DFT results

With LDA (VWN), we obtain for HfSnS2Te2 [P-3m1] (+2% biaxial strain in the (0001) plane) a DOS within ~0.2 eV of EF of 0.193 states/eV per atom.